DFT results

- tetragonal silver perrhenate (AgReO4) (No. 88), evaluated at temperature T = 300 K: r2SCAN meta-GGA frequency at which the normalised accumulated lattice thermal conductivity for 100 nm crystallites reaches 50% 52 1/cm, frequency at which the normalised accumulated lattice thermal conductivity for 100 nm crystallites reaches 90% 343 1/cm
- tetragonal Mg14ZnCoO16 (No. 123): r2SCAN+U average on-site IFC (Mg) 189 N/m, average on-site IFC (Zn) 156 N/m, average on-site IFC (Co) 200 N/m, average on-site IFC (O) 194 N/m